Calculations on In-doped SrTiO₃ perovskite with 1 In on Ti sites and 1 interstitial hydrogen per 8 f.u. (most favorable arrangement found, cell and ions relaxed, space group P1, referred to pseudo-cubic axes a ≤ b ≤ c) with PBEsol on r2SCAN+rVV10 geometries (remark: not checked against measurements) yield an average BEC of In along a of 4.10 e, a mean Born effective charge Z*bb of In of 3.97 e, a mean indium Born dynamical charge along c of 4.14 e, an average BEC of O along a of -2.99 e, a mean Born effective charge Z*bb of O of -2.83 e and a mean oxygen Born dynamical charge along c of -2.79 e.